Simulation summary

PBEsol run on AuCu2Ag (space group P4/mmm) finished: elastic-constant Debye temperature TD = 252.6 K
PBEsol run on Ag2CdSiSe3Te (space group Cm), at 0.5 GPa finished: elastic-constant Debye temperature TD = 181.0 K
HSE06 run on AlCr5 (space group C2/m, #12) finished: elastic-constant Debye temperature TD = 668.7 K
PBEsol run on Sc3Ca5 (space group Cmmm, #65) finished: elastic-constant Debye temperature TD = 193.6 K
PBEsol run on Zn4Cd2S3Se3 (space group P3m1, #156) finished: elastic-constant Debye temperature TD = 260.4 K
HSE06 run on PtIrSi2 (space group Pmc21, #26) finished: elastic-constant Debye temperature TD = 404.6 K
HSE06 run on Al2PoTe2 (space group Imm2, #44) finished: elastic-constant Debye temperature TD = 175.4 K
r2SCAN run on CdLiRbSe2 (space group I-4m2, #119) finished: elastic-constant Debye temperature TD = 190.5 K
MACE-MPA-0 (machine-learned potential) run on ordered Ga0.2Al0.8As (space group I-4m2, #119) finished: elastic-constant Debye temperature TD = 347.1 K
PBEsol run on RhTi (space group Pmma, #51) finished: elastic-constant Debye temperature TD = 365.2 K [measured: RhTi (phase not stated): Debye temperature 383 K (calorimetric)]
PBEsol run on MgPbSeTe (space group P2/m, #10) finished: elastic-constant Debye temperature TD = 220.0 K
r2SCAN run on InMnHf2 (space group P4/mmm, #123) finished: elastic-constant Debye temperature TD = 281.9 K
MACE-MPA-0 (machine-learned potential) run on Cu5Fe3 (space group P2/m, #10) finished: elastic-constant Debye temperature TD = 357.9 K
PBEsol run on MgGa2Se2S2 (space group C2), on the lattice of MgAl2Se2S2 finished: elastic-constant Debye temperature TD = 258.4 K
GFN1-xTB (tight binding) run on ordered Sn0.5Ge0.5 (space group Pmma, #51) finished: elastic-constant Debye temperature TD = 213.8 K
r2SCAN run on WAs (space group Pnma, #62), on the lattice of WP finished: elastic-constant Debye temperature TD = 416.2 K
PBEsol run on SnAgCl3 (space group P1, #1) finished: elastic-constant Debye temperature TD = 94.79 K
r2SCAN run on Rb5AgAs2 (space group R-3m) finished: elastic-constant Debye temperature TD = 131.8 K
PBEsol run on V2Ti3N4 (space group C2/m, #12), at 4 GPa finished: elastic-constant Debye temperature TD = 843.3 K
PBEsol run on BiInKCs (space group R3m, #160) finished: elastic-constant Debye temperature TD = 95.81 K
r2SCAN run on GaMg3N3 (space group P63/mmc, #194) finished: elastic-constant Debye temperature TD = 435.7 K
PBEsol run on Zn2Ge3O8 (space group C2/m, #12) finished: elastic-constant Debye temperature TD = 437.9 K
r2SCAN run on Mg3STe2 (space group P3m1, #156) finished: elastic-constant Debye temperature TD = 227.6 K
r2SCAN run on TaAl2C2 (space group C2/c, #15) finished: elastic-constant Debye temperature TD = 488.0 K